First-principles data

Q: What does r2SCAN+U give for Na2Co(SeO4)2·2H2O (P-1, triclinic)?
A: The average on-site force constant of Na is 41 N/m, the average on-site force constant of Co is 183 N/m, the average on-site force constant of H is 252 N/m, the average on-site force constant of Se is 941 N/m and the average on-site force constant of O is 320 N/m.

Task: estimate the r2SCAN+rVV10 result for As4 Ba2 Ca1 Ga2 (C2/m, monoclinic).
Answer: average on-site force constant of Ba 57 N/m, average on-site force constant of Ca 79 N/m, average on-site force constant of Ga 111 N/m and average on-site force constant of As 100 N/m

Q: What does r²SCAN give for Ag1 Cu7 (I4/mmm, tetragonal)?
A: The average on-site force constant of Cu is 107 N/m and the average on-site force constant of Ag is 152 N/m.

Task: estimate the r2SCAN+U result for Ca1 F5 V1 (C2/c, monoclinic).
Answer: average on-site force constant of Ca 142 N/m, average on-site force constant of V 420 N/m and average on-site force constant of F 122 N/m

Task: estimate the r2SCAN+rVV10 result for S3 Sr1 Te1 (Pna21, orthorhombic).
Answer: average on-site force constant of Sr 59 N/m, average on-site force constant of Te 206 N/m and average on-site force constant of S 94 N/m

Task: estimate the r²SCAN result for MnInAlS4 (I-4).
Answer: average on-site force constant of Mn 110 N/m, average on-site force constant of In 164 N/m, average on-site force constant of Al 200 N/m and average on-site force constant of S 140 N/m

Q: What does r2SCAN+rVV10 give for Br1 I1 K2 (R-3m, rhombohedral)?
A: The average on-site force constant of K is 29 N/m, the average on-site force constant of I is 32 N/m and the average on-site force constant of Br is 29 N/m.

Task: estimate the r²SCAN result for As1 O3 Sc1 (C2/c, monoclinic).
Answer: average on-site force constant of Sc 230 N/m, average on-site force constant of As 367 N/m and average on-site force constant of O 203 N/m